BaNi2InSn in P4/nmm; r2SCAN meta-GGA; real relative permittivity (n² − k²) at 633 nm -5.8; imaginary dielectric function ε2(633 nm) 13
Fe5Si in P-3m1; r2SCAN meta-GGA; volume per atom 11.5 A^3/atom